Simulation summary

Compound, Symmetry, Method, Result, lab value
Br1 Cu1 S1, P3̄m1, HSE06, calculated band gap 0.00 eV, -
Ba1 O1, P6₃/mmc, r²SCAN, mean electron effective mass 0.65 m_e, "Ba1 O1 (phase not stated): electron mass 0.59 m_e (600 K, Hall mobility)"